Task: estimate the r2SCAN meta-GGA result for MnLi4O3 in Imm2, orthorhombic.
Answer: total magnetic moment per atom 0.00 μB/atom

Q: What does r2SCAN meta-GGA give for CuSbF7 in Imma, orthorhombic?
A: The total magnetic moment per atom is 0.00 μB/atom.

Task: estimate the DFT (PBE) result for Ni6P in Cmcm.
Answer: total magnetic moment per atom 0.00 μB/atom

Task: estimate the r2SCAN meta-GGA result for ZnAu5Pr in P4_2/mmc, tetragonal (remark: 4f moments left out).
Answer: total magnetic moment per atom 0.00 μB/atom

Task: estimate the r2SCAN meta-GGA result for Bi2Ni3S2 in C2/c, monoclinic.
Answer: total magnetic moment per atom 0.00 μB/atom

Task: estimate the r2SCAN meta-GGA result for Li4Al3H16B in I-4, tetragonal.
Answer: total magnetic moment per atom 0.00 μB/atom

Q: What does DFT (PBE) give for Co5B2P in I4/mcm?
A: The total magnetic moment per atom is 0.00 μB/atom.

Task: estimate the DFT (PBE) result for RhMnTe in F-43m, cubic.
Answer: total magnetic moment per atom 1.34 μB/atom

Q: What does r2SCAN meta-GGA give for Li4S2O4 in Ima2, orthorhombic?
A: The total magnetic moment per atom is 0.00 μB/atom.

Task: estimate the r2SCAN meta-GGA result for niobium oxynitride in I4_1md, tetragonal.
Answer: total magnetic moment per atom 0.00 μB/atom

Task: estimate the r2SCAN meta-GGA result for NiFe2TiSi3 in C2/m, monoclinic.
Answer: total magnetic moment per atom 0.00 μB/atom

Task: estimate the r²SCAN+U result for TiLiSi2O6 in C2/c, monoclinic (remark: the magnetic order is undecided).
Answer: total magnetic moment per atom 0.10 μB/atom

Q: What does DFT (PBE) give for SnZrS4 in P2/m, monoclinic?
A: The total magnetic moment per atom is 0.00 μB/atom.

Task: estimate the DFT (PBE) result for Ru2LuB6 in Immm, orthorhombic.
Answer: total magnetic moment per atom 0.00 μB/atom

Q: What does HSEsol give for CsMgBr3 in P63/mmc?
A: The total magnetic moment per atom is 0.00 μB/atom.

Q: What does r²SCAN+rVV10 give for K2TlCl3 in Cmcm?
A: The total magnetic moment per atom is 0.00 μB/atom.

Q: What does r2SCAN meta-GGA give for CaO6H4 in C2/m, monoclinic?
A: The total magnetic moment per atom is 0.00 μB/atom.

Q: What does r2SCAN meta-GGA give for Ir3Ni3WTa in Pm, monoclinic?
A: The total magnetic moment per atom is 0.00 μB/atom.

Task: estimate the DFT (PBE) result for PbIF7 in P-421m.
Answer: total magnetic moment per atom 0.00 μB/atom

Task: estimate the r²SCAN+rVV10 result for TlBiHgTe3 in Cmcm.
Answer: total magnetic moment per atom 0.00 μB/atom

Task: estimate the HSE06 hybrid DFT result for rubidium tungstate in C2/m, monoclinic.
Answer: total magnetic moment per atom 0.00 μB/atom

Q: What does r²SCAN+rVV10 give for TlAuI4 in C2/c?
A: The total magnetic moment per atom is 0.00 μB/atom.

Task: estimate the r2SCAN meta-GGA result for ZnYCsTe3 in Cmcm, orthorhombic.
Answer: total magnetic moment per atom 0.00 μB/atom

Task: estimate the HSEsol result for strontium fluoroiodide in R-3m, rhombohedral.
Answer: total magnetic moment per atom 0.00 μB/atom

Task: estimate the r2SCAN meta-GGA result for Ba4NBr4F in I222.
Answer: total magnetic moment per atom 0.00 μB/atom

Task: estimate the r2SCAN meta-GGA result for Ru3TiB in Pm-3m, cubic.
Answer: total magnetic moment per atom 0.00 μB/atom

Task: estimate the r2SCAN meta-GGA result for ThOs3B2 in P6/mmm.
Answer: total magnetic moment per atom 0.00 μB/atom

Q: What does r2SCAN meta-GGA give for Ga4InCo5 in P4/mmm, tetragonal?
A: The total magnetic moment per atom is 0.10 μB/atom.

Task: estimate the DFT (PBEsol) result for Bi2O3 in P-3m1.
Answer: total magnetic moment per atom 0.00 μB/atom

Task: estimate the r²SCAN+U result for Cs3CoFeO5 in P21/m.
Answer: total magnetic moment per atom 0.00 μB/atom

Task: estimate the r2SCAN meta-GGA result for KAuO2 in I41/a.
Answer: total magnetic moment per atom 0.00 μB/atom

Task: estimate the r²SCAN+D4 result for silver hexaselenohypodiphosphate in P312, trigonal.
Answer: total magnetic moment per atom 0.00 μB/atom